Co₄CsP₃ in P4/mmm, no. 123
functional: DFT-PBEsol
net magnetization: 0.00 Bohr magnetons per atom

KC2N3 in P2/c
functional: HSE06+D3
net magnetization: 0.00 Bohr magnetons per atom

BaC₃Pt in R-3m, no. 166
functional: DFT-r2SCAN
net magnetization: 0.00 Bohr magnetons per atom

Na2PbCl6 in P312
functional: r2SCAN+rVV10
net magnetization: 0.00 Bohr magnetons per atom

Al₂ILiSe₃ in Cm, no. 8
functional: DFT-PBEsol
net magnetization: 0.00 Bohr magnetons per atom

CdH₂Y₂ in I4/mmm, no. 139
functional: DFT (LDA)
net magnetization: 0.00 Bohr magnetons per atom

phenakite-type Be₂GeO₄
functional: r2SCAN+rVV10
net magnetization: 0.00 Bohr magnetons per atom

BBeIr₂Sc in I4mm, no. 107
functional: DFT-r2SCAN
net magnetization: 0.00 Bohr magnetons per atom